Y2RhH2 in I4/mmm was studied in r2SCAN meta-GGA, where its formation enthalpy equals -0.78 eV/atom.
L12 TmAl3 was studied in r2SCAN meta-GGA, where its cell volume per atom equals 18.4 Å^3/atom.